RuTiSr$_{2}$O$_{6}$ in P4/mmm, tetragonal, under biaxial strain of -2.4% in the (100) plane
functional: DFT (PBEsol)
density of states within about 0.2 eV of the Fermi level: 0.350 states/eV per atom
largest spin moment on one atom: 0.000 μB